Ca₂AgSbO₆ (P2₁/c) | r2SCAN+rVV10 | atomic volume: 12.9 Å³ per atom
OsTe2 (Pnnm) | r²SCAN | B_0: 130 GPa
Nb15OsB16 (Cmm2), dilute Os solute | r²SCAN | dissolution energy of the dopant: 0.95 eV | dopant solution enthalpy ΔH_sol at the solid solubility limit: 1.02 eV | impurity relaxation volume Ω_rel: -4.1 Å³ | E_b (solute–vacancy): 1.10 eV
magnesium cyanamide (MgCN₂) (I4̄2d) | r²SCAN | B_0: 61 GPa